{"formula": "La-Tb-Ag compound La2TbAg", "sg": "Imm2", "xc": "DFT-HSE06", "remark": "not the ground state; doubtful: it includes the strain energy of another functional's geometry", "total energy with respect to the I4/mmm structure [meV/atom]": 65.48}
{"formula": "HfTiO4", "sg": "P-421m", "case": "-0.5% biaxial strain in the (001) plane", "xc": "DFT (LDA)", "remark": "doubtful", "electron effective mass m* [mₑ]": 1.26}
{"formula": "strontium lead oxide Sr3PbO4", "sg": "Pm-3m", "xc": "DFT-HSE06", "calculated direct band gap [eV]": 2.171, "hole effective mass mh* harmonically averaged over directions [mₑ]": 0.178}
{"formula": "titanium antimonide TiSb4", "sg": "Ibam", "xc": "HSE06+D3(BJ)", "calculated E_gap [eV]": 0.00}
{"formula": "orthorhombic tridymite (silicon(IV) oxide)", "sg": "C222_1", "case": "-2% uniaxial strain along [100]", "xc": "DFT-PBEsol", "remark": "doubtful", "hole effective mass mh* harmonically averaged over directions [mₑ]": 2.729}
{"formula": "ScRhGeAl4", "sg": "P4/mmm", "xc": "DFT-HSE06", "DOS near EF (about ±0.2 eV) [states/eV per atom]": 0.256, "G_VRH [GPa]": 52.54, "E_Hill [GPa]": 135.5, "C11 [GPa]": 207.9, "C12 [GPa]": 46.50, "C13 [GPa]": 63.47}
{"formula": "zirconium molybdenum selenide Zr3MoSe6", "sg": "R-3", "xc": "DFT-PBEsol", "DOS near EF (about ±0.2 eV) [states/eV per atom]": 0.502, "electron spin polarization in an energy window around EF [%]": -11.39, "highest spin magnetic moment among all atomic sites [μ_B]": 0.879}
{"formula": "niobium molybdenum rhenium selenide Nb2MoReSe8", "sg": "P3m1", "case": "-3% biaxial strain in the (0001) plane", "xc": "r2SCAN+rVV10", "ε⊥ (normal to the (0001) plane) [%]": 1.008}
{"formula": "Hf2S (dihafnium sulfide)", "sg": "P6_3/mmc", "case": "-1.6% uniaxial strain along [1-100]", "xc": "DFT-PBEsol", "strain energy per atom [meV/atom]": 2.713, "stress along the uniaxial loading direction (positive for tension) [GPa]": -2.571}
{"formula": "scandium manganese cadmium carbide Sc2MnCdC", "sg": "P4/mmm", "case": "on the lattice of Sc2MnAuC", "xc": "HSE03", "magnetic moment [Bohr magnetons per atom]": 0.65}
{"formula": "Na2TeF6", "sg": "P-31c", "xc": "DFT-HSE06", "median photon energy of the optical transitions [eV]": 9.527}
{"formula": "lutetium bismuth oxide LuBiO4", "sg": "P2_1/c", "xc": "WC", "remark": "doubtful: it includes the strain energy of another functional's geometry", "E_form [eV per atom]": -2.04}
{"formula": "tetragonal scheelite bismuth vanadium tetraoxide", "case": "+1.6% biaxial strain in the (001) plane", "xc": "DFT-r2SCAN", "electron effective mass m* [mₑ]": 1.17}
{"formula": "NaClF", "sg": "I4/mmm", "case": "-0.8% biaxial strain in the (110) plane", "xc": "mBEEF", "electron effective mass m* [mₑ]": 1.16}
{"formula": "lanthanum uranium oxide La6UO12", "sg": "R-3", "case": "+0.5% biaxial strain in the (0001) plane", "xc": "DFT-PBEsol", "lowest zone-center optical phonon frequency (negative if imaginary) [cm^-1]": 89.10, "average electronic part of the relative permittivity": 4.683, "long-wavelength refractive index n∞ averaged over polarisation directions": 2.164, "extraordinary minus ordinary refractive index": -0.059}
{"formula": "C6H12", "sg": "P2_1/c", "case": "at 2 GPa", "xc": "HSE06+D3", "calculated E_gap [eV]": 8.33}